At the PET-MAD-S 1.6 (machine-learned potential) level, intermetallic TaCu$_3$ (Fm$\bar{3}$m) shows an enthalpy of formation of 0.12 eV per atom.
According to r²SCAN, Cu$_2$Ti$_4$SbP$_5$ (Fmm2) has an enthalpy of formation of -0.59 eV per atom.